Computed values

tetragonal PtNi₃Al₄ (space group P4/mmm), neutral Va_Al (13-fold site), periodic cell with 32 atoms by r²SCAN => mean outward relaxation of the nearest neighbours around the defect -0.018 Å, maximum host-atom displacement 0.086 Å
Co3Fe (space group Pm-3m) by GGA-PBE => bulk modulus K 202 GPa
cubic Au (space group Fm3̄m), (111) surface, film thickness 12.0 Å by GGA-PBE => work function 5.2 eV; vs experimental value: work function = 5.33 eV (single crystal, (111) face, recommended from several methods)
zinc-blende SiGe (space group F-43m), (110) surface, 9.8 Å film, hydrogen-capped by r²SCAN => CBM depth below vacuum 3.4 eV
MgZn2O3 (space group P3m1), neutral Mg vacancy (site 2 of 2), 36-atom cell by GGA-PBEsol (remark: doubtful: the moment doesn't fit the electron count, so bands are partly filled on this k-mesh) => total magnetic moment per cell 1.84 μB, largest on-site spin moment 0.311 μB
tetragonal Au₈PbGe₃ (space group P4̄m2) by GGA-PBEsol => atomic volume 20 Å3/atom
rhombohedral TiNbRu₄Al₂ (space group R3̄m), neutral Va_Al, 32-atom supercell, referenced to the pure elements by r²SCAN+D3(BJ) => E_form 5.7 eV
monoclinic TiW₃ (space group C2/m), (100) surface, film thickness 4.5 Å by r²SCAN => work function 4.7 eV
cubic TaRu₃ (space group Pm3̄m), neutral Ru_Ta, 32-atom supercell, Ru-rich conditions by GGA-PBE => E_form 0.6 eV
HfSn2GeO8 (space group Pmmm) by HSE06@PBE => calculated band-gap energy 3.0 eV
monoclinic InGa₃Se₄ (space group Cm), nanosheet, 1 monolayer by PBE+D3 (remark: doubtful) => CBM depth below vacuum 4.1 eV
BiSbSeTe2 (space group R3m), sheet, 1 layer by LDA (remark: doubtful) => ionization energy 5.1 eV
willemite-II Si₃N₄, Ga_Si, 1/12 substitution by SCAN => total magnetic moment per cell 1 μB, largest on-site spin moment 0.080 μB
orthorhombic NiSi (space group Pmmn), (100) surface, film thickness 9.0 Å by PW91 => calculated band-gap energy 0.0 eV; vs experimental value: bulk NiSi (Pnma): band gap = 0 eV (metallic, no gap)
tetragonal Ge₄Si (space group I4̄m2), Al_Ge (site 2 of 5), Al doping level: 6.25% by GGA-PBE => calculated ε(lowest unoccupied) − ε(highest occupied) 0.000 eV
Zn4S3Se (space group Amm2) by r²SCAN => atomic volume 20 Å3/atom